DFT results

Mn2O3 (manganese(III) oxide) (R-3), under biaxial strain of -2% in the (0001) plane | r²SCAN | net spin moment 1.60 μB per atom